Within transition-state theory on r²SCAN+rVV10, the reaction O-H* + Hf(OiPr)4 → O-Hf(OiPr)3* + iPrOH (Hf(OiPr)4 = tetraisopropoxohafnium) at a full inhibitor layer of (dimethylamino)trimethylsilane (bound by SiMe3(NMe2) + H* → SiC3H9* + C2H7N; 2.8 per nm²), less one molecule per cell, on amorphous SiO2 with 4.1 OH per nm² (1.45 nm² cell, gas at 10 Pa) (remark: not checked against measurements; one patch of a glass that a learned potential made; the slab has a lower form; with estimated vibrations) is found to have an E_a for desorption of the gaseous product (Arrhenius, 250 °C) of 0.96 eV, a base-10 logarithm of the Arrhenius A factor for release of the gaseous product from the surface, in s⁻¹, at 250 °C of 17.6 and a log10 k in s⁻¹ for the product desorption step at 250 °C of 8.4.